Simulation summary

GGA-PBEsol run on alpha-Si3N4 (space group P31c, trigonal), uniaxially strained by -0.5% along [0001] finished: E_strain = 0.338 meV/atom, uniaxial tensile stress (negative in compression) = -1.931 GPa
rigid-ion Morse (force field) run on ZnTiO3 (zinc titanium oxide) (space group Pna2_1, orthorhombic), +3% (001) biaxial strain (remark: doubtful) finished: E_strain = 14.04 meV/atom, mean in-plane stress (negative in compression) = 6.782 GPa
PET-OMat-S (machine-learned potential) run on SnGe3Si2N8 (space group Pm, monoclinic), +1.5% biaxial (001) strain at constant perpendicular cell length finished: E_strain = 5.522 meV/atom, mean in-plane stress (negative in compression) = 4.582 GPa
PET-MAD-S 1.6 (machine-learned potential) run on hexagonal BaTiO3 (space group P63/mmc), -2% uniaxial strain along [1-100] finished: E_strain = 3.915 meV/atom, uniaxial tensile stress (negative in compression) = -4.833 GPa